Computed values

DFT-r2SCAN run on gallium zinc oxide (amorphous, 1 Ga per 5 Zn), Zn atom (bonded to 4 O; 3.64 Å from the defect) at interstitial H (charge -1; as H on metal; nearest metals Zn at 1.6 Å, Zn at 1.8 Å, Zn at 3.0 Å, Zn at 3.0 Å and Zn at 3.2 Å) (remark: such values missed their lab check; a learned potential made the glass; usually not the lowest form at this charge) finished: ⁶⁷Zn NQCC (C_Q) = 6.2 MHz, asymmetry parameter η of the electric field gradient tensor = 0.80